Computed values

Q: What does r2SCAN give for a neutral La vacancy in orthorhombic CaLaNi4In2 (No. 25) (32-atom host supercell)?
A: The mean outward shift of the defect site's first shell of neighbours is -0.201 Å and the largest shift of a host atom is 0.328 Å.

Q: What does r2SCAN give for a neutral In vacancy in tetragonal Ti3Ir4In (No. 123) (32-atom host supercell)?
A: The mean outward shift of the defect site's first shell of neighbours is -0.097 Å and the largest shift of a host atom is 0.294 Å.

Task: estimate the r2SCAN result for a neutral Sb vacancy (site 2 of 2) in triclinic Ga7As5Sb2 (No. 1) (28-atom host supercell).
Answer: mean outward shift of the defect site's first shell of neighbours -0.320 Å and largest shift of a host atom 0.853 Å

Task: estimate the PBEsol result for a neutral Ba vacancy (site 1 of 2) in trigonal Ba3YNb2O9 (No. 164) (30-atom host supercell).
Answer: mean outward shift of the defect site's first shell of neighbours 0.054 Å and largest shift of a host atom 0.169 Å

Task: estimate the r2SCAN result for a neutral Se vacancy (next to 3 Hg and 1 Mg) in monoclinic Mg2HgZn2Se5 (No. 8) (30-atom host supercell).
Answer: mean outward shift of the defect site's first shell of neighbours -0.448 Å and largest shift of a host atom 0.660 Å

Q: What does PBEsol give for a neutral P vacancy in UPTe (I4/mmm) (30-atom cell)?
A: The mean outward shift of the defect site's first shell of neighbours is -0.031 Å and the largest shift of a host atom is 0.177 Å.

Task: estimate the r2SCAN result for a neutral Rh vacancy in half-Heusler HfRhAs (No. 216) (24-atom host supercell).
Answer: mean outward shift of the defect site's first shell of neighbours -0.111 Å and largest shift of a host atom 0.181 Å

Q: What does r2SCAN give for a neutral In vacancy in tetragonal In4GaP5 (No. 82) (30-atom host supercell)?
A: The mean outward shift of the defect site's first shell of neighbours is -0.057 Å and the largest shift of a host atom is 0.317 Å.